According to LDA, Ba2 Cu1 Si1 (No. 160) has an energy of formation of -0.3 eV/atom.